{"formula": "the reaction CCHCHCHCCHC* → CHCCHCHCHC* + C* on Ir(111)", "xc": "RPBE//rev-vdW-DF2", "activation energy from the adsorbed reactant [eV]": 1.42}
{"formula": "the reaction CH3CH* → CH3* + CH* on Al/Sc-terminated Al3Sc(111)", "xc": "RPBE//rev-vdW-DF2", "activation energy from the adsorbed reactant [eV]": 1.88}
{"formula": "the reaction Ru(cyclo[CCHCHCHCH])(Cp)* → Ru(Cp)* + cyclo[CCHCHCHCH]* on Ru(10-11)", "xc": "optB88-vdW//rev-vdW-DF2", "remark": "the same calculation in rev-vdW-DF2 missed its lab check", "activation energy from the adsorbed reactant [eV]": 0.65}
{"formula": "the reaction chd* → cyclo[CCHCH2CH2CHCH]* + H* on Co(0001)", "case": "chd: 1,3-cyclohexadiene", "xc": "rev-vdW-DF2", "remark": "this method missed its lab check", "activation energy from the adsorbed reactant [eV]": 0.65, "energy of the activated complex relative to the reactant in the gas phase [eV]": -1.12}
{"formula": "reaction MoHCp2* → MoCp2* + H* on Si-terminated tetragonal MoSi2(112)", "xc": "RPBE//rev-vdW-DF2", "activation energy from the adsorbed reactant [eV]": 0.31}
{"formula": "the reaction Mo(NH2)I* → Mo(NH)I* + H* on Mo/N-terminated β-Mo2N(001)", "xc": "optB88-vdW//rev-vdW-DF2", "remark": "the same calculation in rev-vdW-DF2 missed its lab check; the program warned about an electronic state", "activation energy from the adsorbed reactant [eV]": 1.30}
{"formula": "cyclo[CH(CH2CH3)CH2CH2CH2CH2](ads) → cyclo[C(CH2CH3)CH2CH2CH2CH2](ads) + H(ads) on the Ni-terminated (100) surface of δ-Ni2Si, indexed with b < a < c", "xc": "rev-vdW-DF2", "remark": "this method missed its lab check", "activation energy from the adsorbed reactant [eV]": 0.89, "energy of the activated complex relative to the reactant in the gas phase [eV]": 0.00}
{"formula": "Al(N(CH3)2)2Cl → Al(N(CH3)2)Cl + N(CH3)2 (all species adsorbed, RhAl(110), Al/Rh termination)", "xc": "RPBE//rev-vdW-DF2", "activation energy from the adsorbed reactant [eV]": 0.67, "energy of the activated complex relative to the reactant in the gas phase [eV]": -0.44}
{"formula": "the reaction AlH(N(CH3)2)2* → AlH(N(CH3)2)* + N(CH3)2* on Al-terminated θ-CuAl2(001)", "xc": "r2SCAN+rVV10//rev-vdW-DF2", "remark": "the same calculation in rev-vdW-DF2 missed its lab check", "activation energy from the adsorbed reactant [eV]": 0.65, "energy of the activated complex relative to the reactant in the gas phase [eV]": -2.30}
{"formula": "the reaction cyclo[CH2CH2CHCHCH]* → CpH* + H* on Si-terminated PtSi(011) (axes b < a < c)", "xc": "r2SCAN+rVV10//rev-vdW-DF2", "remark": "the same calculation in rev-vdW-DF2 missed its lab check", "activation energy from the adsorbed reactant [eV]": 1.06}
{"formula": "CH2C* dissociation into CH2* and C* on the Al-terminated Al3Ta(110) surface", "xc": "rev-vdW-DF2", "remark": "this method missed its lab check", "activation energy from the adsorbed reactant [eV]": 1.84}
{"formula": "MoO(OH)Cl2* → MoOCl2* + OH* on Mo(321)", "xc": "optB88-vdW//rev-vdW-DF2", "remark": "the same calculation in rev-vdW-DF2 missed its lab check; further bonds break past the saddle", "activation energy from the adsorbed reactant [eV]": 0.44}
{"formula": "*AlClF → *AlCl + *F on the Al/Ir-terminated IrAl(110) facet", "xc": "RPBE//rev-vdW-DF2", "activation energy from the adsorbed reactant [eV]": 1.06}
{"formula": "*Ti(CH3)Cl → *Ti(CH3) + *Cl on the N/Ti-terminated TiN(100) facet", "xc": "r2SCAN+rVV10//rev-vdW-DF2", "remark": "the same calculation in rev-vdW-DF2 missed its lab check", "activation energy from the adsorbed reactant [eV]": 1.63}
{"formula": "reaction Co(CH3CH(CH3)NC(CH2)NCH(CH3)CH3)(iPr-amd)* → Co(iPr-amd)* + CH3CH(CH3)NC(CH2)NCH(CH3)CH3* on Si-terminated CoSi2(111)", "case": "iPr-amd: N,N'-diisopropylacetamidinate", "xc": "r2SCAN+rVV10//rev-vdW-DF2", "remark": "the same calculation in rev-vdW-DF2 missed its lab check", "activation energy from the adsorbed reactant [eV]": 0.66}
{"formula": "elementary step Ni(cyclo[CCHCHCHCH])(NO)(ads) → Ni(NO)(ads) + cyclo[CCHCHCHCH](ads) on the Ni(111) surface", "xc": "optB88-vdW//rev-vdW-DF2", "remark": "the same calculation in rev-vdW-DF2 missed its lab check; a ligand is bound by another atom than usual; close to its periodic image, so may depend on the cell's size", "activation energy from the adsorbed reactant [eV]": 1.19}
{"formula": "*Al(CH3)3 → *Al(CH3)2 + *CH3 on NiAl(110) (Al/Ni-terminated, Ni precoverage 22.4 nm⁻²)", "case": "0.94 nm² of surface per periodic cell", "xc": "rev-vdW-DF2", "remark": "this method missed its lab check on clean surfaces' barriers; the surface itself rearranges; the program warned about an electronic state; the layer rearranges into a higher form than its reference, and a lower one may exist; an adsorbed state may be short-lived", "activation energy from the adsorbed reactant [eV]": 0.13}
{"formula": "reaction Ru(Me-amd)2* → Ru(CH3NC(CH3)NCH2)(Me-amd)* + H* on Al-terminated RuAl(100)", "case": "Me-amd: N,N'-dimethylacetamidinate", "xc": "RPBE//rev-vdW-DF2", "remark": "the barrier may be too low, as DFT didn't follow the whole path", "activation energy from the adsorbed reactant [eV]": 1.61}
{"formula": "reaction Al(CH2CHCH2)(N(CH3)2)2* → Al(N(CH3)2)2* + CH2CHCH2* on Al/Co-terminated CoAl(110)", "xc": "optB88-vdW//rev-vdW-DF2", "remark": "the same calculation in rev-vdW-DF2 missed its lab check; the program warned about an electronic state", "activation energy from the adsorbed reactant [eV]": 0.59}
{"formula": "SiHCl3(ads) → SiCl3(ads) + H(ads) on Si-terminated Mo3Si(110)", "xc": "RPBE//rev-vdW-DF2", "remark": "the saddle is mainly another motion than the bond's breaking; the reactant is unbound in this method, so this means little", "activation energy from the adsorbed reactant [eV]": 0.09}
{"formula": "AlHCl(ads) → AlCl(ads) + H(ads) on the Rh(111) surface", "xc": "optB88-vdW//rev-vdW-DF2", "remark": "the same calculation in rev-vdW-DF2 missed its lab check; a bond is so stretched that an adsorbate may be little more than its pieces", "activation energy from the adsorbed reactant [eV]": 0.03}
{"formula": "reaction WH2Cp2* → WH2(cyclo[CCHCHCHCH])(Cp)* + H* on W(110)", "xc": "optB88-vdW//rev-vdW-DF2", "remark": "the same calculation in rev-vdW-DF2 missed its lab check; it probably has a faster way to split", "activation energy from the adsorbed reactant [eV]": 0.79, "energy of the activated complex relative to the reactant in the gas phase [eV]": -4.01}
{"formula": "SiBr3CH3(ads) → SiBr2CH3(ads) + Br(ads) on Si-terminated TaSi2(10-12)", "xc": "optB88-vdW//rev-vdW-DF2", "remark": "the same calculation in rev-vdW-DF2 missed its lab check", "activation energy from the adsorbed reactant [eV]": 0.48, "energy of the activated complex relative to the reactant in the gas phase [eV]": -0.15}
{"formula": "the reaction SiClCH3* → SiCH3* + Cl* on Si-terminated C49-TiSi2(021) (axes a < c < b)", "xc": "RPBE//rev-vdW-DF2", "activation energy from the adsorbed reactant [eV]": 0.29}